{"formula": "Zn2C", "sg": "Fm-3m", "xc": "DFT-r2SCAN", "mean atomic volume [Å³ per atom]": 11.5}
{"formula": "Ag6GaSb", "sg": "Pmm2", "case": "-1.5% uniaxial strain along [100]", "xc": "optB88-vdW", "DOS within ~0.2 eV of EF [states/eV per atom]": 0.293}
{"formula": "LaYAl2O6", "sg": "R32", "case": "+1.2% uniaxial deformation along [0001]", "xc": "DFT-PBEsol", "remark": "doubtful", "hole effective mass (harmonic mean over directions) [m_0]": 1.659}
{"formula": "SnGe", "sg": "P63/mmc", "xc": "DFT-PBE", "density [g/cc]": 6.325, "average nearest-neighbor distance ⟨dNN⟩ [Å]": 2.929, "lattice constant a [Å]": 4.102, "lattice constant c [Å]": 6.896, "d_min(Sn–any atom) [Å]": 2.929}
{"formula": "ScGaO3", "sg": "C2/m", "xc": "DFT-PBE", "density [g/cc]": 4.738, "average nearest-neighbor distance ⟨dNN⟩ [Å]": 1.971, "lattice constant a [Å]": 11.19, "b [Å]": 3.113, "lattice constant c [Å]": 6.789, "conventional unit-cell parameter β [°]": 105.4}
{"formula": "Hf2TiNbN4", "sg": "Pmn2_1", "case": "(001) plane strained biaxially by +2%", "xc": "DFT-PBE", "lattice constant a [Å]": 3.124, "b [Å]": 11.04, "lattice constant c [Å]": 5.238, "density [g/cc]": 10.19, "average nearest-neighbor distance ⟨dNN⟩ [Å]": 2.205, "minimum first-shell distance around Ti [Å]": 2.187}
{"formula": "PbCaTi2O6", "sg": "P4/mmm", "xc": "DFT-PBE", "calculated direct gap Eg,dir [eV]": 2.054}
{"formula": "NbAs2", "sg": "I4/mmm", "case": "on the lattice of WAs2", "xc": "PBE+D3(BJ)", "average nearest-neighbor distance ⟨dNN⟩ [Å]": 2.695, "⟨d⟩ from the Nb site to its 8 NNs [Å]": 2.695}